Calculated properties

Task: estimate the revM06 result for Al3SiCP2N [Pm] (Pm order with 62% unlike pairs).
Answer: calculated band gap 2.69 eV

Task: estimate the PET-OMat-S (machine-learned potential) result for orthorhombic CoNiCu3 [Fmm2] (Fmm2 ordering).
Answer: bulk elastic modulus 160 GPa

Task: estimate the WC result for tetragonal Ba4SbTe2Br [I4/mmm].
Answer: V/N 41.3 A^3/atom

Q: What does PBEsol give for monoclinic CuCdAlTe3 [Cm]?
A: The V/N is 29.2 A^3/atom.

Q: What does HSE06 give for tetragonal MgPd5Hg2 [I4/mmm]?
A: The calculated band gap is 0.00 eV.

Task: estimate the PBEsol result for FeRh2Al3 [P4/mmm].
Answer: heat of formation -0.87 eV per atom

Q: What does PBEsol give for ZnBi2O4 [C2/m]?
A: The hole conductivity effective mass (directional harmonic mean) is 1.107 m_e.

Task: estimate the optPBE-vdW result for tetragonal Mo2WAl [P4/mmm].
Answer: bulk elastic modulus 217 GPa

Task: estimate the HSE06 result for Mn3Sn2 [Pnma] (-2.25% biaxial strain in the (001) plane, other dimensions held).
Answer: calculated band gap 0.00 eV

Q: What does HSE06 give for cubic Hf6NiPt [Pm-3]?
A: The calculated band gap is 0.00 eV.

Q: What does r2SCAN give for triclinic ordered Hf0.125Ti0.875O2 [P1] (under uniaxial strain of -2% in the [001] direction)?
A: The hole conductivity effective mass (directional harmonic mean) is 1.633 m_e, the E(ε) − E(0) is 2.491 meV per atom and the σ (uniaxial, tension positive) is -3.376 GPa.

Q: What does OFR2 give for A15 Cr3Ru [Pm-3n]?
A: The heat of formation is 0.13 eV per atom.